According to DFT (LDA), ordered RbIBr0.5Cl0.5 (space group Cm) ([001], [010] shear strain component = +2.25%) has a computed smallest direct gap of 1.788 eV. According to DFT (PBEsol), Hf2Zr3MoN6 (space group P-62m) has a formation energy per atom of -1.63 eV atom⁻¹. According to DFT (PBEsol), CdSnPAs (space group R3m) has a mean atomic volume of 26.7 Å^3/atom. At the HSE06+BSE level, MgBi2HfO6 (space group R3) ([11-20], [0001] shear strain component = +4.5%) shows a BSE refractive index at 589 nm of 2.494. At the DFT (PBEsol) level, La4Ga2N (space group I4/mmm) shows an average DOS within approximately ±0.2 eV of the Fermi level of 0.797 states/eV per atom, a Voigt–Reuss–Hill shear modulus of 16.59 GPa, a Young's modulus (Voigt–Reuss–Hill average) of 45.49 GPa, an elastic stiffness constant C11 of 113.5 GPa, an elastic stiffness constant C12 of 16.08 GPa and an elastic stiffness constant C13 of 48.72 GPa. At the SCAN level, PdTe5 (space group P2/m) shows a computed band gap of 0.00 eV. At the revTPSS level, V2MoFe (space group Fm-3m) (remark: doubtful) shows a ⟨vF⟩ of 2.404 10⁵ m/s. At the DFT (PBEsol) level, BaSbO3 (space group R-3) (at the lattice parameters of BaBiO3) shows a lowest zone-centre optic mode frequency (negative when imaginary) of 29.42 1/cm. According to DFT (LDA), IrPdSi (space group F-43m) has a mean atomic volume of 14.5 Å^3/atom. At the r²SCAN+rVV10 level, MoPd3 (space group R-3m) (+4.5% shear strain between [1-100] and [11-20]) shows an average DOS within approximately ±0.2 eV of the Fermi level of 0.939 states/eV per atom, a ⟨vF⟩ of 4.235 10⁵ m/s, a strain energy Es of 4.081 meV/atom and a shear stress σs of 1.918 GPa. At the v2-sregTM level, CuO (space group R3m) shows a computed band gap of 0.00 eV. According to HSE06+D3(BJ), orthorhombic SiSe2 has a computed band gap of 2.67 eV. In experiments on SiSe2 (phase not stated), the band gap is 2.4 eV.